With r2SCAN+rVV10, we obtain for the initially bare rutile TiO₂(110) surface at HBr coverage of 0.9 nm⁻² (1.15 nm² cell) (remark: from a provisional projection; sensitive to the slab's thickness) a mean ICOHP per H-O bond, added H with 1 O neighbors of -9.16 eV and a mean ICOBI per H–O bond, added H with 1 O neighbours of 0.75. Calculations on HF-treated amorphous HfO₂ with 6.7 HF/nm² adsorbed on a surface that started with 6.7 OH/nm² (1.20 nm² cell) with r2SCAN+rVV10 (remark: a rebuilt layer, which a real surface needn't reach; from a provisional projection; one patch of a glass that a learned potential made) yield a mean ICOHP per H-O bond, added H with 1 O neighbors of -9.17 eV and a mean ICOBI per H–O bond, added H with 1 O neighbours of 0.73. Calculations on the (111) surface of cubic bixbyite In₂O₃, initially clean, following adsorption of 10.1 HF nm⁻² (1.78 nm² cell) with r2SCAN+rVV10 (remark: a rebuilt layer, which a real surface needn't reach; from a provisional projection) yield a mean ICOHP per H-O bond, added H with 1 O neighbors of -9.09 eV and a mean ICOBI per H–O bond, added H with 1 O neighbours of 0.74. With r2SCAN+rVV10, we obtain for α-cristobalite SiO₂(101) with 4.9 Q3 silanols per nm² before adsorption, after taking up 2.5 HF per nm² (1.63 nm² cell) (remark: from a provisional projection) a mean ICOHP per H-O bond, added H with 1 O neighbors of -9.36 eV and a mean ICOBI per H–O bond, added H with 1 O neighbours of 0.76. With r2SCAN+rVV10, we obtain for initially bare m-ZrO₂(1̄11) after adsorption of 0.8 HBr/nm² (1.33 nm² cell) (remark: from a provisional projection) a mean ICOHP per H-O bond, added H with 1 O neighbors of -9.22 eV and a mean ICOBI per H–O bond, added H with 1 O neighbours of 0.78. Calculations on OH-bearing a-InGaZnO₄ + 0.9 HCl(ads)/nm² in a rearranged geometry (1.16 nm² cell) with r2SCAN+rVV10 (remark: a rebuilt layer, which a real surface needn't reach; from a provisional projection; one patch of a glass that a learned potential made) yield a mean ICOHP per H-O bond, added H with 1 O neighbors of -9.15 eV and a mean ICOBI per H–O bond, added H with 1 O neighbours of 0.71. Calculations on HF-adsorbed fluorinated β-Ga₂O₃(010) (1.5 HF nm⁻², rearranged termination with terminal and bridging F) (1.37 nm² cell) with r2SCAN+rVV10 (remark: a rebuilt layer, which a real surface needn't reach; from a provisional projection) yield a mean ICOHP per H-O bond, added H with 1 O neighbors of -9.24 eV and a mean ICOBI per H–O bond, added H with 1 O neighbours of 0.72. With r2SCAN+rVV10, we obtain for wurtzite-type ZnO(0001) after fluorination to 5.6 bridge-bonded F nm⁻² and subsequent adsorption of 0.9 HF nm⁻² (1.08 nm² cell) (remark: a rebuilt layer, which a real surface needn't reach; from a provisional projection; the polar slab has an unscreened field) a mean ICOHP per H-O bond, added H with 1 O neighbors of -9.32 eV and a mean ICOBI per H–O bond, added H with 1 O neighbours of 0.80.